Formula	Symmetry	System	Theory	Remark	Result	experimental value
ZrCo6Si5Ge	P6mm	-	PET-OMat-S (machine-learned potential)	-	polycrystalline transverse sound velocity 4.192 km/s; Debye temperature derived from elastic moduli 600.8 K	-
LaB6	Pm-3m	(111) surface, 9.5 Å film	RPBE+D3	-	calculated bandgap energy 0.00 eV	-
SiGe	P3m1	S substituting for Ge (site 1 of 3), 1 in 12	PBEsol	doubtful	substitution energy E_sub 0.92 eV	-
calcium chloride (CaCl₂)	Fm3̄m, #225	(111) facet, 11.5 Å thick	SCAN	doubtful: it includes the strain energy of another functional's geometry	E_surf 0.23 J/m^2	-
SnGeSi3	R3m	neutral Ge vacancy (site 1 of 2), 30-atom cell, from the pure elements	PBE	doubtful: it includes the strain energy of another functional's geometry	energy of formation 2.94 eV	-
moganite (silica)	-	(001) facet, 13.7 Å thick	WC	doubtful: it includes the strain energy of another functional's geometry	E_surf 2.30 J/m^2	SiO2 (amorphous): mean surface energy 0.259 J/m² (296 K, heat of solution)
Nb₂TaN₃	P6̄m2, #187	neutral Ta_Nb center, 24 atoms per supercell	PBEsol	-	average outward relaxation of the first-neighbor shell around the defect -0.009 Å; displacement d_max of the most displaced host atom 0.010 Å	-
lutetium oxyfluoride (LuOF)	R3̄m, #166	-	r2SCAN	-	E_f -4.16 eV/atom	-
(100) ordered Ga₀.₄Al₀.₆Sb surface	C2, #5	4.9 Å thick	PBEsol	doubtful	work function Φ 4.53 eV	-
Bi₄SSe₃Te₂	C2/m, #12	-	rSCAN	doubtful: it includes the strain energy of another functional's geometry	E_f -0.37 eV/atom	-
AuCuSn8	C222	(010) surface, 11.8 Å film	PET-MAD-S 1.6 (machine-learned potential)	-	E_surf 0.36 J/m^2	-
NbSiC₂	P6₃mc, #186	neutral V_Si center, 32 atoms per supercell	PBEsol	-	mean density of states in a window of roughly ±0.4 eV centred on EF 0.378 states/eV per atom	-